With DFT (PBEsol), we obtain for Ti6CSb2 (Fm-3m) a DOS within ~0.2 eV of EF of 0.989 states/eV per atom.
Calculations on the Zr3GeO(110) surface (#63) (10.1 Å thin film) with vdW-DF2 yield a DOS within ~0.2 eV of EF of 0.768 states/eV per atom.
With PBEsol+SOC, we obtain for NpAs2 (neptunium diarsenide) (#129) a DOS within ~0.2 eV of EF of 1.669 states/eV per atom, a largest local magnetic moment (spin contribution) of 2.438 μ_B and a max. abs. orbital moment on a single atom of 2.591 μ_B. Experimentally, NpAs2 (P4/nmm) has an ordered moment of 1.45 μB (ZrSiS type, for Np).
Calculations on a (11-20)-oriented surface of aluminum bismuth sulfide AlBiS2 (#166) (8.7 Å thin film) with DFT (PBEsol) yield a DOS within ~0.2 eV of EF of 0.222 states/eV per atom.
Calculations on the Au2GeBi2(010) surface (#2) (12.0 Å thin film) with r2SCAN meta-GGA yield a DOS within ~0.2 eV of EF of 0.400 states/eV per atom.
With DFT-LDA, we obtain for intermetallic Zr2ZnIn (#139) a DOS within ~0.2 eV of EF of 0.778 states/eV per atom and a mean Fermi velocity ⟨vF⟩ of 4.226 10⁵ m/s.
Calculations on a (001)-oriented surface of barium palladium boride BaPd4B (#62) (6.0 Å thin film) with DFT (PBEsol) yield a DOS within ~0.2 eV of EF of 0.319 states/eV per atom.
Calculations on the cesium rhodium arsenide CsRh2As2 (#139) with r2SCAN meta-GGA yield a DOS within ~0.2 eV of EF of 0.305 states/eV per atom.
With r2SCAN meta-GGA, we obtain for a (001)-oriented surface of yttrium cobalt germanide YCoGe2 (#63) (4.1 Å thin film) a DOS within ~0.2 eV of EF of 0.726 states/eV per atom.
Calculations on a (010)-oriented surface of lanthanum yttrium arsenide LaY5As6 (#12) (12.3 Å thin film) with DFT (PBEsol) yield a DOS within ~0.2 eV of EF of 0.286 states/eV per atom.
With r²SCAN+rVV10, we obtain for Mn4Co3Ni (P4/mmm) a DOS within ~0.2 eV of EF of 0.622 states/eV per atom, a spin polarization near the Fermi level of 85.19 % and a largest local magnetic moment (spin contribution) of 3.466 μ_B.
With r²SCAN+D3(BJ), we obtain for a two-dimensional (2D) nanosheet of WNbS2Se2 (#12) (1-layer-thick film) a DOS within ~0.2 eV of EF of 0.461 states/eV per atom.
Calculations on Cu2PSe4 (#121) with HSE06 hybrid DFT yield a DOS within ~0.2 eV of EF of 0.701 states/eV per atom.
Calculations on the palladium sulfide Pd3S (#63) with v2-sregTM yield a DOS within ~0.2 eV of EF of 0.388 states/eV per atom.
Calculations on the intermetallic Sr2Ga2Al(010) surface (#12) (9.2 Å thin film) with WC yield a DOS within ~0.2 eV of EF of 0.679 states/eV per atom.
With HISS, we obtain for a (10-10)-oriented surface of calcium vanadium germanide CaVGe3 (#194) (15.9 Å thin film) a DOS within ~0.2 eV of EF of 0.189 states/eV per atom.